First-principles data

An N atom (bonded to 3 H, and to Al of the surface; donating an H bond to N) of intact adsorbed NH3 on bare AlN(10-10) surface (adsorbed at a surface density of 1.08 × 10¹⁴ per cm²) was studied in PBEsol ΔSCF on r2SCAN+rVV10 geometries (remark: not checked against measurements), where its XPS chemical shift of N 1s vs. N bonded to 3 H in NH3(g) equals 0.14 eV.

coherently strained Nb on Al(111) was studied in RPBE (remark: the same calculation in r2SCAN+rVV10 missed its lab check on wetting), where its per-atom energy of deposited monolayer 1 relative to the unstrained bulk metal (negative if the film wets the substrate) equals 0.62 eV, its differential formation energy per atom of monolayer 2 (reference: unstrained bulk metal) equals 0.07 eV, its differential formation energy per atom of monolayer 3 (reference: unstrained bulk metal) equals 0.17 eV, its surface energy change Δγ at 1 ML, with the film metal referenced to its bulk equals 1.39 J/m², its cohesive energy per atom of the first monolayer on the substrate, including film–substrate bonding, vs. free atoms (positive = bound) equals 5.77 eV and its subsurface burial energy of the first monolayer, per atom (negative if burial is favored) equals -0.84 eV.

SiH2OC(CH3)(CHC(CH3)(O))* → SiH2* + acac* on Ru(0001) (acac: acetylacetonate) was studied in RPBE//rev-vdW-DF2, where its forward barrier Ea,fwd, referenced to the adsorbed reactant equals 0.47 eV.

Interstitial Si in rutile TiO2 in P42/mnm was studied in r2SCAN with HSE06 band edges + a polaron self-interaction correction (remark: a lower state may be missing), where its zero-phonon line (ZPL) for hole capture at q = +3 equals 3.19 eV, its relaxation energy E_rel (hole capture, initial charge +3) equals 0.63 eV, its mean phonon energy ħω for hole capture at q = +3 equals 84 meV, its S (Huang–Rhys, lower bound) for h⁺ capture at q = +3 equals 7.5, its classical barrier for nonradiative hole capture in charge state +3 equals 2.62 eV and its FWHM at room temperature of the luminescence from hole capture by a centre of charge +3 equals 0.56 eV.

Within PBE0-D3(BJ)//ωB97X-D3(BJ), dissociative electron attachment to gas-phase MoO3 yielding O⁻ and MoO2 (remark: not checked against measurements) is found to have a thermochemical onset at 0 K of 4.34 eV.

an isolated neutral Sc–As atom pair (lowest state found, repulsive part of V(R), classical collision of moving Sc with stationary As, lab-frame projectile energy) was studied in scalar-relativistic r2SCAN (remark: not checked against measurements), where its Sn(E = 160 eV) equals 289 eV Å², its Sn(E = 480 eV) equals 518 eV Å², its Sn(E = 1600 eV) equals 851 eV Å² and its Sn(E = 4800 eV) equals 1280 eV Å².

Within PBEsol with spin–orbit coupling + Boltzmann transport, N-adsorbed fcc Ir(100), 1 N atom per simulation cell (in-plane cell area 118 Å²) (remark: the same calculation in r2SCAN missed its lab check) is found to have a degree of diffuse electron scattering, 1 - p (0 when purely specular) of 0.472, a resistivity size-effect coefficient per surface, Δρ × t, thick-film limit of 3.63 μΩ cm nm, a non-specular (diffuse) scattering cross section per defect of 24.0 Å² and a ρt (defective) − ρt (clean), scaled to an areal defect density of 1 nm⁻² of 1.84 μΩ cm nm.

Mo(CO)6 adsorbed on a full inhibitor layer of bis(dimethylamino)dimethylsilane (bound by SiMe2(NMe2)2 + H* → SiC4H12N* + C2H7N; 2.1 per nm²) on amorphous SiO2 with 4.1 OH/nm² (10 Pa gas pressure, 1.45 nm² cell) was studied in transition-state theory on rev-vdW-DF2//r2SCAN+rVV10 (remark: not checked against measurements; one patch of a glass that a learned potential made; the slab has a lower form; with estimated vibrations), where its log10 of the equilibrium fractional coverage by the intact molecule at 250 °C, ignoring reactions equals -9.0.

Within r2SCAN+rVV10, lone rhodium adatom on suspended monolayer graphene with a subnanometre pore of one missing C6 ring, its 6 rim atoms replaced by oxygen (at its adsorption site) (remark: this method missed its lab check) is found to have a distance of the atom from the monolayer mid-plane of 2.00 Å.

Within harmonic transition-state theory on optB88-vdW//rev-vdW-DF2, the reaction MoBr4* + Si* → MoBr3* + SiBr* on Si-terminated tetragonal MoSi2(112) (remark: the same calculation in rev-vdW-DF2 missed its lab check on barriers; a lower path, on which other bonds change too, may exist) is found to have a log10 of the forward rate constant in s⁻¹ at 200 °C, per site at unit coverages of 3.0, a log10 of the forward rate constant in s⁻¹ at 300 °C, per site at unit coverages of 4.7 and a log10 of the forward rate constant in s⁻¹ at 400 °C, per site at unit coverages of 5.8.

Within r2SCAN+rVV10//rev-vdW-DF2, I atom transfer from adsorbed AlH3I to the Al-terminated Al3Ti(110) surface, leaving AlH3* (remark: the same calculation in rev-vdW-DF2 missed its lab check) is found to have a forward barrier Ea,fwd, referenced to the adsorbed reactant of 0.31 eV.

The H interstitial in zinc blende boron nitride (charge +1, Cs symmetry, atom: the defect's H, with 1 N and 1 B as neighbours) was studied in r2SCAN, where its single-atom spring constant k_max along the stiffest direction with all other atoms clamped equals 43.5 eV/Å², its on-site force constant along the intermediate principal axis (all other atoms fixed) equals 6.81 eV/Å², its self-force constant along the softest principal axis with the rest of the lattice frozen equals 1.97 eV/Å² and its harmonic ZPE(H) − ZPE(D) equals 96 meV.